First-principles data

When the (110) surface of InSn (P4/mmm) (9.4 Å film) is calculated with DFT (LDA) (remark: doubtful: it includes the strain energy of another functional's geometry), the E_surf is 0.67 J m⁻². We ran WC on In2GaAl2P5 (Cm) and found that its calculated VBM–CBM gap is 1.40 eV. When Co at the Ni position in rammelsbergite (nickel diarsenide) (Pnnm, no. 58) (1 in 8) is calculated with DFT (r2SCAN) (remark: doubtful: the k-mesh, or the interpolation on it, may be too coarse), the lattice constant a is 4.773 Å and the c lattice constant is 3.518 Å. When the (100) surface of LuNi2B2C (I4/mmm) (6.9 Å film) is calculated with DFT (PBEsol), the E_surf is 2.56 J m⁻². When a (110)-oriented slab of ZnCdO2 (about 9 Å thick ({100} on the underlying cubic axes), with Mn for the outermost Cd) is calculated with DFT (PBE), the N(E) within ~0.2 eV of E_F is 0.071 states/eV per atom, the spin polarization around the Fermi energy is 63.00 % and the largest local magnetic moment (spin contribution) is 3.981 Bohr magnetons. Measurements on Nb2O5 (phase not stated) find an electron affinity of 4.25 eV (from conduction band minimum versus vacuum). We ran BLYP on the (010) surface of Nb2O5 (Pmmn) (19.3 Å film) and found that its electron affinity is 4.38 eV. We ran revTPSS on orthorhombic Sn2S3Se (Pmc21, no. 26) (remark: doubtful: it includes the strain energy of another functional's geometry) and found that its ΔE_f is -0.47 eV per atom. When a trigonal Mg3Zn2CdO6(10-10) slab (P31m, no. 157) (5.0 Å film) is calculated with HSEsol, the calculated minimum direct energy gap is 3.556 eV.